At the r2SCAN level, MgSiAsP (Cc, no. 9) shows a modulus of rigidity (G) of 34.8 GPa, a tensile modulus of 90.0 GPa, a Poisson coefficient of 0.29, a mass density of 2.98 g/cm^3, an inverse volume compressibility of 71.3 GPa and a universal anisotropy index (5G_V/GR + KV/KR − 6) of 1.2. According to r2SCAN, RhPt6Zn (P4/mmm, no. 123) has a colour parameter L* of 88, a redness (a*) of 0.00, a b* of 5 and a C*ab of 5. At the r2SCAN level, BeSeO3·H2O (P212121) shows a band gap pressure coefficient of -33.7 meV/GPa, a calculated dE_g/d ln V of 0.85 eV, a calculated derivative of the smallest direct gap with respect to ln V of 0.85 eV and an inverse volume compressibility of 25.1 GPa. According to r2SCAN, Ca3Au4Zn2Sn2 (P-3m1) has a per-atom electron population of the occupied Sn(5p) states of 3.0 and an occupied Sn 5p band center relative to the Fermi level of -2.98 eV. At the r2SCAN+rVV10 level, IF7 (Aea2, no. 41) shows a formation enthalpy of -1.47 eV/atom. At the r2SCAN+U level, ScTaVO6 (P4_2nm, no. 102) shows a magnitude of e²qQ/h at the Ta site of 1335 MHz, a Ta NQR frequency ν_NQR (highest line) of 285 MHz, an EFG tensor eigenvalue Vzz for V of 8.16 ×10²¹ V/m², an electric field gradient asymmetry η at the vanadium nucleus of 0.04, a magnitude of e²qQ/h at the V site of 10.3 MHz and a V NQR frequency ν_NQR (highest line) of 2.20 MHz. At the r2SCAN+rVV10 level, Cs2RbAs (P63/mmc) shows a shortest Rb–As bond length of 3.50 Å and a shortest Cs–As bond length of 3.75 Å. According to r2SCAN, Cd2Ti3O8 (C2/m, no. 12) has a distance to the convex hull of 12 meV per atom, an atomisation energy per atom of 5.71 eV/atom and a mass density of 5.27 g/cm^3. At the r2SCAN level, Y3Ru2Ga4 (C2/m, no. 12) shows a PDOS(EF) of yttrium 4d orbitals per eV per atom of Y of 0.48, a PDOS(EF) of ruthenium 4d orbitals per eV per atom of Ru of 0.49, a PDOS(EF) of gallium 4s orbitals per eV per atom of Ga of 0.024 and a PDOS(EF) of gallium 4p orbitals per eV per atom of Ga of 0.29. At the r2SCAN level, Sc2Rh5ZnSi2 (P4/mbm, no. 127) shows a per-atom electron population of the occupied Si(3p) states of 2.8 and an occupied Si 3p band center relative to the Fermi level of -4.72 eV. At the r2SCAN+U shifted to the HSE06 gap level, CaFeF6 (P-1) shows a long-wavelength refractive index of 1.64, a high-frequency dielectric constant of 2.68, an index of refraction at 589 nm of 1.72, a long-wavelength birefringence of 0.122, an optical birefringence at 589 nm of 0.129 and a direct absorption edge (α = 1 μm⁻¹) of 2.29 eV. According to r2SCAN shifted to the HSE06 gap, Cd5(AsO4)3Cl (P6_3/m, no. 176) has a long-wavelength refractive index of 1.88, a high-frequency dielectric constant of 3.52, an index of refraction at 589 nm of 1.91, a long-wavelength birefringence of 0.012, an optical birefringence at 589 nm of 0.013 and an Abbe no. of 33. According to r2SCAN, CeZn5 (P6/mmm, no. 191) has a shortest Zn–Zn bond length of 2.61 Å and a shortest Ce–Zn bond length of 3.10 Å. At the r2SCAN+rVV10 level, Ni11Ge2Te4 (P4mm, no. 99) shows a mean atomic volume of 15.1 Å³ per atom. According to r2SCAN, BaMgZnGe2 (I-4m2, no. 119) has a formation enthalpy of -0.49 eV/atom. According to r2SCAN+rVV10, K2NaSbSe4 (I-42m, no. 121) has a conduction-band effective mass parallel to the ab plane of 0.66 m0 and a me* along c of 0.79 m0.